Computed values

Crystal & System & Method & Remark & Energy of molecular adsorption, with negative values meaning bound [eV] \\
\hline
amorphous SiO2 with 4.1 OH per nm² & trichloro(cyclopentadienyl)hafnium adsorbed on a full inhibitor layer of (dimethylamino)trimethylsilane (bound by SiMe3(NMe2) + H* → SiC3H9* + C2H7N; 2.8 per nm²), 1.45 nm² cell & HSE06-D3(BJ)//r²SCAN+rVV10 & not checked against measurements; one patch of a glass that a learned potential made; the slab has a lower form & -0.66 \\